- bare Cu(111), reaction CoCp(CO)2 → Co(CO)2* + C5H5* (CoCp(CO)2 = dicarbonyl(cyclopentadienyl)cobalt), 0.88 nm² cell: RPBE//r²SCAN+rVV10 (remark: r2SCAN+rVV10 missed its lab check on barriers; a lower path may exist; a structure isn't fully relaxed; its electronic state is in doubt; the path was followed in a higher electronic state; the saddle may be that of another motion) activation barrier (from the adsorbed state) 0.67 eV, transition-state energy (relative to the separated reactants) 1.34 eV
- clean TiN(100), H2 adsorbed on a full inhibitor layer of trimethoxy(phenyl)silane (bound by SiPh(OMe)3 → SiC8H11O2* + CH3O*; 1.1 per nm²), 1.78 nm² cell, gas at 10 Pa: transition-state theory on rev-vdW-DF2//r²SCAN+rVV10 (remark: r2SCAN+rVV10 missed its lab check on layers' densities and losses) log10 of the equilibrium fractional coverage by the intact molecule, ignoring reactions (250 °C) -9.1
- Si(100)-(2×1) surface with one NH2 and one H per dimer and all NH2 groups aligned on one side of the row, reaction Si-H* + MoOCl4 → Si-MoOCl3* + HCl, 1.18 nm² cell, gas at 10 Pa: transition-state theory on rev-vdW-DF2//r²SCAN+rVV10 (remark: this method missed its lab check on sticking probabilities; an electron probably moves on adsorption; with estimated vibrations) log10 of the net rate per site in s⁻¹, ignoring competing reactions (150 °C) 0.5, log10 of the net rate per site in s⁻¹, ignoring competing reactions (250 °C) 1.3, log10 of the net rate per site in s⁻¹, ignoring competing reactions (350 °C) 0.9, log10 of the net rate per site in s⁻¹, ignoring competing reactions (450 °C) 0.6
- bare Ir(111), bis(ethylcyclopentadienyl)ruthenium adsorbed on a full inhibitor layer of aniline (bound by aniline → aniline*; 1.3 per nm²), less one molecule per cell,, 1.59 nm² cell, gas at 10 Pa: transition-state theory on optB88-vdW//r²SCAN+rVV10 (remark: not checked against measurements; with estimated vibrations) log10 of the equilibrium fractional coverage by the intact molecule, ignoring reactions (250 °C) -2.6
- amorphous InGaZnO4 with 6.9 OH per nm², methoxo(methyl)bis(methylcyclopentadienyl)hafnium adsorbed, 1.16 nm² cell: transition-state theory on r²SCAN+rVV10 (remark: not checked against measurements; one patch of a glass that a learned potential made; the slab has a lower form) Arrhenius activation energy of molecular desorption (250 °C) 1.50 eV, log10 of the prefactor of molecular desorption in s⁻¹ (250 °C) 22.2, log10 of the rate constant of molecular desorption in s⁻¹ (150 °C) 4.2, log10 of the rate constant of molecular desorption in s⁻¹ (250 °C) 7.7, log10 of the rate constant of molecular desorption in s⁻¹ (350 °C) 10.0, log10 of the rate constant of molecular desorption in s⁻¹ (450 °C) 11.6
- bare Co(0001), bis(ethylcyclopentadienyl)ruthenium adsorbed on a full inhibitor layer of bis(dimethylamino)dimethylsilane (bound by SiMe2(NMe2)2 → SiC6H17N2* + ½ H2; 0.7 per nm²), 1.47 nm² cell: r²SCAN+rVV10 (remark: not checked against measurements) molecular adsorption energy (negative if bound) -1.07 eV
- SiOCH, modeled as methylated amorphous SiO2 with 2.8 Si-CH3 and 1.4 OH per nm², reaction O-H* + Ni(dmap)2 → O-Ni(dmap)* + Hdmap (Ni(dmap)2 = bis(1-dimethylamino-2-propoxo)nickel), 1.45 nm² cell: r²SCAN+rVV10 (remark: one patch of a glass that a learned potential made; the slab may have a lower form) length of the new Ni-O bond in the product 1.80 Å
- bare cubic-phase TaN(100) with a distortion, reaction HfCl4 → HfCl3* + Cl* at a full inhibitor layer of aniline (bound by aniline → C6H6N* + ½ H2; 3.9 per nm²), less one molecule per cell,, 1.54 nm² cell: r²SCAN+rVV10 (remark: its electronic state is in doubt; the ideal slab's distortion is peculiar to this cell) Bader charge of the reacting Hf atom at the transition state 2.19 e, Bader charge of the reacting Cl atom at the transition state -0.69 e
- amorphous WO3 with 4.1 OH per nm² (a model of tungsten's native oxide), carrying the product of O-H* + MoO2Br2 → O-MoO2Br* + HBr, reaction MoO2Br* + H2 → MoHOBr(OH)*, 1.46 nm² cell, gas at 10 Pa: transition-state theory on HSE06-D3(BJ)//r²SCAN+rVV10 (remark: not checked against measurements; one patch of a glass that a learned potential made; the product can fall back, so it assumes a further step that takes 1 s; with estimated vibrations) log10 of the net rate per site in s⁻¹, ignoring competing reactions (150 °C) -13.3, log10 of the net rate per site in s⁻¹, ignoring competing reactions (250 °C) -12.7, log10 of the net rate per site in s⁻¹, ignoring competing reactions (350 °C) -12.5, log10 of the net rate per site in s⁻¹, ignoring competing reactions (450 °C) -12.4
- amorphous HfO2 film surface with an areal OH density of 6.7/nm², reaction C7H18NO3Si* + H* → C7H19NO3Si at a full inhibitor layer of (3-aminopropyl)triethoxysilane (bound by APTES + H* → SiC7H18NO2* + C2H6O; 1.7 per nm²), 1.19 nm² cell: HSE06-D3(BJ)//r²SCAN+rVV10 (remark: r2SCAN+rVV10 missed its lab check on layers' densities and losses; one patch of a glass that a learned potential made; the reference surface relaxed to a lower form) activation barrier 1.32 eV, reaction energy (to the adsorbed products) 1.18 eV, reaction energy (to the separated products) 4.15 eV, desorption energy of the gaseous product 2.97 eV
- Cu2O(100) with 5.6 bridging OH per nm² (a model of copper's native oxide), carrying the product of Mo(cht)(CO)3 → Mo(cht)(CO)2* + CO, reaction Mo(cht)(CO)2* + H2 → Mo(cht)(CO)(H2)* + CO, 1.43 nm² cell: rev-vdW-DF2//r²SCAN+rVV10 (remark: not checked against measurements; an unconfirmed saddle) transition-state energy (relative to the separated reactants) 1.13 eV
- clean tungsten (110) surface, reaction [C4H12NSi]* + MoCp2H2 → H* + [C4H12NSi]MoH(C5H5)2* (MoCp2H2 = bis(cyclopentadienyl)dihydridomolybdenum) at a full inhibitor layer of bis(dimethylamino)dimethylsilane (bound by SiMe2(NMe2)2 → SiC4H12N* + C2H6N*; 1.3 per nm²), 1.48 nm² cell, gas at 10 Pa: transition-state theory on rev-vdW-DF2//r²SCAN+rVV10 (remark: not checked against measurements; from a constrained structure, not a true saddle; with estimated vibrations) log10 of the rate constant of the reaction from the adsorbed state in s⁻¹ (250 °C) -12.6
- clean ruthenium (0001) surface, tetrakis(dimethylamido)hafnium adsorbed on a full inhibitor layer of butyl(dimethylamino)dimethylsilane (bound by SiMe2(nBu)(NMe2) → SiC8H20N* + ½ H2; 1.9 per nm²), less one molecule per cell,, 1.57 nm² cell: transition-state theory on r²SCAN+rVV10 (remark: not checked against measurements; the inhibitors move aside, over an unknown barrier; with estimated vibrations) Arrhenius activation energy of molecular desorption (250 °C) 2.47 eV, log10 of the prefactor of molecular desorption in s⁻¹ (250 °C) 23.6, log10 of the rate constant of molecular desorption in s⁻¹ (150 °C) -5.8, log10 of the rate constant of molecular desorption in s⁻¹ (250 °C) -0.2, log10 of the rate constant of molecular desorption in s⁻¹ (350 °C) 3.6
- hydroxylated m-ZrO2(-111) at a bridging OH density of 4.5 per nm², functionalised by O-H* + MoO2Br2 → O-MoO2Br* + HBr, reaction MoO2Br* + H2 → (MoO2Br·H2)* (with its H-H bond parted), 1.33 nm² cell: r²SCAN+rVV10 (remark: not checked against measurements; a structure isn't fully relaxed) reaction energy (from the separated reactants to the adsorbed products) 0.12 eV
- disordered RuO2 layer on Ru(0001), with 3.8 OH per nm² (a model of ruthenium's native oxide), reaction O-H* + MoO2Br2 → O-MoO2Br* + HBr, 1.57 nm² cell, gas at 10 Pa: transition-state theory on rev-vdW-DF2//r²SCAN+rVV10 (remark: this method missed its lab check on sticking probabilities; includes a change of the surface's moments; its electronic state is in doubt; one patch of a glass that a learned potential made; the adsorbed molecule has a nearly broken bond) Arrhenius activation energy of the reaction from the adsorbed state (250 °C) 0.71 eV, log10 of the rate constant of the reaction from the adsorbed state in s⁻¹ (250 °C) 6.8
- amorphous Al2O3 film surface with an areal OH density of 7.2/nm², reaction C7H5O2* + H* → PhCOOH at a full inhibitor layer of benzoic acid (bound by PhCOOH + OH* → C7H5O2* + H2O; 4.5 per nm²), 1.11 nm² cell: transition-state theory on ωB97M-V//r²SCAN+rVV10 (remark: r2SCAN+rVV10 missed its lab check on layers' densities and losses; one patch of a glass that a learned potential made; the saddle may be that of another motion; the slab has a lower form) Arrhenius activation energy of the forward reaction (250 °C) 1.17 eV, log10 of the rate constant of the forward reaction in s⁻¹ (250 °C) 2.2, log10 of the reverse rate constant in s⁻¹ (250 °C) 11.7